DFT results

With PET-OMat-S (machine-learned potential), we obtain for ordered Mg0.75Hg0.25Se [P-43m, No. 215] a G_VRH of 14.55 GPa, a Young's modulus (Voigt–Reuss–Hill average) of 39.27 GPa, an elastic modulus C11 of 54.82 GPa, an elastic modulus C12 of 37.80 GPa, an elastic modulus C44 of 20.84 GPa and a highest zone-center phonon frequency of the computed cell of 284.3 1/cm.

Calculations on a (110) film of Ba3Ag5 (about 9 Å thick, with Sr for the outermost Ba) with GGA-PBEsol yield a work function Φ of 2.91 eV.

Calculations on a (11-20) film of Cs3K2AuAs2 (about 9 Å thick (on the ordered crystal's own axes), with Cu for the outermost Au) with HSE06 hybrid DFT yield a computed minimum vertical band gap of 0.619 eV.

With r2SCAN meta-GGA, we obtain for a (110)-oriented TiMoN surface [I41md, No. 109] (5.9 Å film) a surface energy σ of 2.84 J m⁻².

With PET-OMAD-S (machine-learned potential), we obtain for TaTi2Si3 [P2/m, No. 10] a G_VRH of 54.71 GPa, a Young's modulus (Voigt–Reuss–Hill average) of 145.9 GPa, a Voigt-Reuss-Hill Poisson ratio ν_VRH of 0.334, a longitudinal sound speed in the polycrystalline material of 5.677 km/s, a polycrystalline shear wave velocity of 2.836 km/s and a Debye temperature Θ_D from the average sound velocity of 386.8 K.

Calculations on a (100)-oriented Rb2NiBr5 surface [I4mm, No. 107] (7.4 Å film) with HSE06 hybrid DFT yield a computed band-gap energy of 1.25 eV.

Calculations on a (11-20)-oriented ZrNb3C3 surface [R3m, No. 160] (7.9 Å film) with rMS-RPBEl yield a DOS within ~0.2 eV of E_F of 0.666 states/eV per atom.

With GGA-PBEsol, we obtain for O substituting for N in Fe6Ga2N [P4/mmm] (1 in 4) an energy of substitution of 0.18 eV.

With r2SCAN+rVV10+SOC, we obtain for Mo substituting for Ti in TiWRu3Co3 [P4mm] (1 in 4) a DOS within ~0.4 eV of E_F of 0.980 states/eV per atom.

With DFT-LDA, we obtain for the neutral Cd vacancy (VCd) in CdZn2Se2Te [P3m1, No. 156] (24-atom cell, from the pure elements) (remark: doubtful: it includes the strain energy of another functional's geometry) a formation energy E_f of 2.85 eV.

Calculations on a (100)-oriented MnAu3 surface [I4/mmm, No. 139] (8.0 Å film) with DFT-LDA yield a work function Φ of 4.84 eV.

With GGA-PBEsol, we obtain for YAsTe [Pnma, No. 62] a length of lattice vector a of 17.80 angstrom, a lattice parameter b of 4.038 angstrom, a c lattice constant of 4.021 angstrom, a crystal density of 6.699 g/cm^3, a mean distance to the closest neighbouring atom of 2.960 angstrom and a minimum distance between any two atoms of 2.815 angstrom.

With SG4, we obtain for a (001)-oriented La5Pt2 surface [C2/c, No. 15] (10.8 Å film) (remark: doubtful: it includes the strain energy of another functional's geometry) a surface energy σ of 0.99 J m⁻².

Calculations on W5Ge4Si6 [I4mm] with MVS yield a DOS within ~0.4 eV of E_F of 0.127 states/eV per atom.

With PET-OMat-S (machine-learned potential), we obtain for the neutral As vacancy (VAs) in Ga3AsSb2 [Pmm2, No. 25] (24-atom cell, from the pure elements) (remark: doubtful: a label or description may not fit the structure that was computed) a formation energy E_f of 2.54 eV.

With r2SCAN+D3(BJ), we obtain for InGa5TeS5 [Cm] a crystal density of 4.336 g/cm^3, a mean distance to the closest neighbouring atom of 2.372 angstrom, a length of lattice vector a of 16.29 angstrom, a lattice parameter b of 3.715 angstrom, a c lattice constant of 11.79 angstrom and a β (conventional cell) of 126.2 deg.